* a-InGaZnO4 cooled at a rate of 3 × 10¹² K/s, O atom (bonded to 3 In; 3.98 Å from the defect) at interstitial H (charge +1; as a hydroxyl; nearest metals Ga at 2.3 Å, Ga at 2.7 Å, In at 2.8 Å, Zn at 2.9 Å and In at 3.0 Å): DFT (r2SCAN) (remark: not checked against measurements; a learned potential made the glass; includes a lasting rearrangement of the glass; without the cell's charged background, about 0.2 eV higher per unit of positive charge; with the core hole its sign may differ) ΔEB(O 1s, initial state) with respect to the pristine-film O average -0.23 eV, O 1s binding energy shift in the initial-state approximation, relative to the same atom without the defect 0.33 eV
* amorphous oxide with a metal composition of In:Ga:Zn = 1:3:2, O atom (bonded to 2 In, 1 Ga and 1 Zn; 2.58 Å from the defect) at an O vacancy (charge 0; the missing O was bonded to 3 In and 1 Ga; nearest metals Ga at 1.7 Å, In at 2.2 Å, In at 2.5 Å, In at 2.6 Å and Zn at 3.1 Å): DFT (r2SCAN) (remark: not checked against measurements; a learned potential made the glass; with the core hole its sign may differ) ΔEB(O 1s, initial state) with respect to the pristine-film O average 0.47 eV, O 1s binding energy shift in the initial-state approximation, relative to the same atom without the defect 0.25 eV
* amorphous In-Ga-Zn oxide (In:Ga:Zn = 4:2:3), O atom (bonded to 2 In and 2 Zn; 3.60 Å from the defect) at an O vacancy (charge 0; the missing O was bonded to 1 In, 1 Ga and 1 Zn; nearest metals Ga at 1.5 Å, In at 1.7 Å, Zn at 2.3 Å, In at 3.2 Å and Zn at 3.4 Å): DFT (r2SCAN) (remark: not checked against measurements; a learned potential made the glass; with the core hole its sign may differ) ΔEB(O 1s, initial state) with respect to the pristine-film O average 0.27 eV, O 1s binding energy shift in the initial-state approximation, relative to the same atom without the defect 0.21 eV
* amorphous oxide with a metal composition of In:Ga:Zn = 3:1:2, O atom (bonded to 3 In and 1 Zn; 3.80 Å from the defect) at an O vacancy holding one H (charge +1; as H on metal; the missing O was bonded to 2 In, 1 Ga and 1 Zn; nearest metals Zn at 2.0 Å, In at 2.1 Å, Ga at 2.3 Å, In at 2.5 Å and Zn at 3.2 Å): DFT (r2SCAN) (remark: not checked against measurements; a learned potential made the glass; without the cell's charged background, about 0.2 eV higher per unit of positive charge; with the core hole its sign may differ) ΔEB(O 1s, initial state) with respect to the pristine-film O average 0.02 eV, O 1s binding energy shift in the initial-state approximation, relative to the same atom without the defect 0.18 eV